Calculated properties

r2SCAN meta-GGA predicts that Ta2Rh5Al (Pbam) has an absolute value of eQV_zz/h at the aluminum nucleus of 5.38 MHz and a highest NQR transition frequency for Al of 1.60 MHz. r²SCAN+rVV10 shifted to the HSE06 gap predicts that the thallium mercury plutonium sulfide Tl2HgPuS4 (P2/m) has a long-wavelength refractive index of 3.24, a high-frequency dielectric constant ε_∞ of 10.5, a 589 nm refractive index of 3.38, a birefringence in the long-wavelength limit of 0.259, a refractive-index anisotropy at 589 nm of 0.492 and a photon energy hν at the 1 per micron onset of direct absorption of 0.92 eV. r²SCAN+rVV10 predicts that intermetallic Sr2Au2Bi (Immm) has an unscreened Drude ħω_p of 4.54 eV, a minimum unscreened ħω_p over polarizations of 3.06 eV, a first (lowest) plasmon energy of 9.05 eV, an absorptance averaged over the solar spectrum in the opaque limit of 48 %, a light transmittance τ_v of a 10 nm layer of 23 % and a hyperbolic spectral bandwidth Δ(ħω) of 0.00 eV. r2SCAN meta-GGA gives intermetallic BaCa2MgAu4 (R-3m) a G-modulus of 7.9 GPa, an elastic modulus of 22.2 GPa, a Poisson ratio of 0.40, a density ρ of 8.37 g cm⁻³, a bulk modulus of 36.9 GPa and an A^U of 3.2. r2SCAN meta-GGA gives inverse Heusler Mn2CoSi a CIELAB lightness L* of 76, a CIELAB a* (+ red, − green) of -3, a CIELAB b* of -6 and a metric chroma C*_ab of 7. r2SCAN meta-GGA gives the barium aluminum germanide BaAl3Ge3 (Pm-3n) a PDOS(E_F) of barium 5d orbitals per eV per atom of Ba of 0.013, a PDOS(E_F) of aluminum 3p orbitals per eV per atom of Al of 0.092, a PDOS(E_F) of germanium 4s orbitals per eV per atom of Ge of 0.014 and a PDOS(E_F) of germanium 4p orbitals per eV per atom of Ge of 0.20. r²SCAN+rVV10 gives ZrGeTe3 (Pnma) a volume per atom of 32 Å^3/atom. r²SCAN+rVV10 shifted to the HSE06 gap predicts that C5H4ClGeNOS (P2_1/c) has a refractive index n_b at 589 nm of 2.01, a refractive index (589 nm, 48° from c) of 2.01 and a refractive index n at 36° from [100] (λ = 589 nm) of 2.08. r²SCAN+U gives the strontium lanthanum iron oxide SrLaFeO4 (I4mm) an electron effective mass in the ab plane of 14 m_e and an electron mass parallel to the c-axis of 4.7 m_e. HSE06 hybrid DFT predicts that intermetallic MgZrNi2Bi2 (I-42d) has a theoretical bandgap of 0.3 eV. HSE06 hybrid DFT gives Sr3IO7 (Cm) a theoretical bandgap of 2.9 eV. r2SCAN meta-GGA gives intermetallic YScRh2 (P4/mmm) a NN Sc–Rh separation of 2.80 Å and a NN Y–Rh separation of 2.95 Å. r2SCAN meta-GGA predicts that silver aluminum sulfide (AgAlS2) (P3m1) has an average Bader volume of Ag of 20.8 Å³, an average Bader volume of Al of 4.6 Å³ and an average Bader volume of S of 24.0 Å³. r²SCAN+U gives the cobalt indium oxide Co2In2O7 (I4_1/amd) a G-modulus of 100 GPa, an elastic modulus of 262 GPa, a Poisson ratio of 0.30, a density ρ of 6.84 g cm⁻³, a bulk modulus of 222 GPa and an A^U of 0.09. r2SCAN meta-GGA gives V6CN3 (R3) an E_f of -1.0 eV atom⁻¹. r2SCAN meta-GGA predicts that the yttrium platinum germanide YPt2Ge2 (P4/nmm) has an occupation n_4p per Ge atom of 2.9 and a centre of gravity of the occupied Ge 4p states with respect to the Fermi energy of -4.23 eV.